A rhodium-for-zirconium substitution (6-fold site) in hexagonal ZrO [P-62m] (1/18 substitution) was studied in DFT-PBEsol, where its substitution energy E_sub equals 5.10 eV.